First-principles data

Rh (P63/mmc, hexagonal)
functional: LDA+SOC
softest optical mode frequency at q = 0 (negative if unstable): 97.28 cm^-1

BaAsH (P21/m, monoclinic)
functional: MGGAC
hole conductivity effective mass (directional harmonic mean): 0.384 m_0

Ga4AlSbAs4 (R3m, rhombohedral)
functional: MACE-MPA-0 (machine-learned potential)
GH: 29.30 GPa
Hill-averaged Young's modulus: 75.62 GPa
C11: 106.8 GPa
C12: 40.56 GPa
C13: 32.48 GPa
C33: 116.3 GPa

Cs4Zn4AsP3 (Imm2, orthorhombic)
functional: evGW0@r2SCAN
computed electronic band gap: 1.07 eV

NaLi3TiS4 (P-43m)
functional: GGA-PBEsol
hole conductivity effective mass (directional harmonic mean): 1.774 m_0
GH: 8.27 GPa
Hill-averaged Young's modulus: 22.27 GPa
C11: 48.08 GPa
C12: 12.35 GPa

TiW2MoS2Se6 (Pmm2, orthorhombic)
functional: HSEsol
computed electronic band gap: 0.00 eV

intermetallic PdAuAgCu (I-4m2, tetragonal)
functional: LDA (VWN)
D(E) averaged from about 0.2 eV below to about 0.2 eV above EF: 0.299 states/eV per atom
mean magnitude of the group velocity on the Fermi surface: 9.092 10⁵ m/s

cesium potassium telluride CsKTe (F-43m, cubic)
functional: r²SCAN
average high-frequency dielectric constant: 3.276
directionally averaged long-wavelength refractive index: 1.810
birefringence (ne − no): 0.000

intermetallic CaSc2In3 (P4/mmm, tetragonal)
functional: r²SCAN
ρ0 × λ (∥ c): 35.93 10⁻¹⁶ Ω m²

ScTaN2O (Pmc21)
functional: GGA-PBEsol
remark: without LO-TO splitting
highest phonon wavenumber at q = 0 (without LO–TO splitting): 919 cm^-1

intermetallic AuAgIn3Sn (Pmm2, orthorhombic), at 1.5 gigapascals
functional: HISS
D(E) averaged from about 0.2 eV below to about 0.2 eV above EF: 0.268 states/eV per atom

indium bismuth antimonide In4BiSb3 (P-43m, cubic)
functional: r²SCAN
length of lattice vector a: 6.608 Å
mass density: 5.949 g/cm^3
mean nearest-neighbor separation: 2.855 Å
distance from bismuth to the closest atom in its first coordination shell: 2.898 Å
maximum distance from Bi to its first-shell neighbors: 2.898 Å